Computed values

monoclinic zirconium dioxide, C interstitial defect (Cᵢ), charge -1, spin 1/2, about C1 symmetry, nucleus: Zr with 7 O at 2.05 to 2.34 Å and 1 C at 2.47 Å, 2.47 Å from the atom with the most spin
functional: PBEsol on HSE06 geometries
remark: this charge is never the stable one; the isotropic part lacks core polarization
axial ⁹¹Zr hyperfine coupling b (A∥ = a + 2b): -4.65 MHz